Calculated properties

hybrid DFT (HSE06) gives the (100) facet of Co<sub>3</sub>W (I4/mmm) (3.6 Å film) a density of states within about 0.2 eV of the Fermi level of 0.389 states/eV per atom, a spin polarisation near the Fermi level of 27.61 % and a largest spin moment on one atom of 1.806 μB.

r²SCAN+D3(BJ) predicts that AgNbTaS<sub>4</sub> (P3m1) has a density of states within about 0.2 eV of the Fermi level of 0.388 states/eV per atom.

HISS gives BiSnAuNi (P3m1) a density of states within about 0.2 eV of the Fermi level of 0.336 states/eV per atom and a mean Fermi velocity of 10.33 10⁵ m/s.

r²SCAN+SOC gives the (010) facet of WTi<sub>5</sub>Ge<sub>2</sub>Si<sub>2</sub> (Cmmm) (4.4 Å film) a density of states within about 0.2 eV of the Fermi level of 0.643 states/eV per atom.

DFT (r2SCAN) gives the (010) facet of Zr<sub>6</sub>N<sub>5</sub>O (C2/m) (4.8 Å film) a density of states within about 0.2 eV of the Fermi level of 0.699 states/eV per atom.

hybrid DFT (HSE06) gives the (11-20) facet of Ga<sub>4</sub>YbMg (P-6m2) (10.9 Å film) a density of states within about 0.2 eV of the Fermi level of 0.342 states/eV per atom.

r²SCAN+SOC predicts that the (100) facet of Ti<sub>5</sub>Ge (Cmmm) (3.9 Å film) has a density of states within about 0.2 eV of the Fermi level of 1.326 states/eV per atom.

r²SCAN+D3(BJ) gives the (110) facet of Y<sub>5</sub>Te (P4/mmm) (8.0 Å film) a density of states within about 0.2 eV of the Fermi level of 1.359 states/eV per atom.

HISS gives the (110) facet of NiIr<sub>4</sub>Y<sub>5</sub> (P4/mmm) (7.1 Å film) a density of states within about 0.2 eV of the Fermi level of 0.416 states/eV per atom.

r²SCAN+SOC gives the (0001) surface of Ti2VMo2 (R-3m) (9.0 Å film) a density of states within about 0.2 eV of the Fermi level of 1.172 states/eV per atom.

vdW-DF3-opt2 gives the (001) facet of A15 Cr (10.7 Å film) a density of states within about 0.2 eV of the Fermi level of 1.145 states/eV per atom.

hybrid DFT (HSE06) predicts that the (100) facet of Ru<sub>2</sub>O<sub>5</sub> (C2/m) (7.7 Å film) has a density of states within about 0.2 eV of the Fermi level of 0.356 states/eV per atom.